Simulation summary

amorphous InGaZnO4, O atom (bonded to 1 In and 2 Ga at 1.83 to 2.10 Å), defect-free, quenched sample 4
functional: HSE06 on r²SCAN geometries
remark: such values missed their lab check; a learned potential made the glass
¹⁷O quadrupolar coupling constant C_Q: 5.06 MHz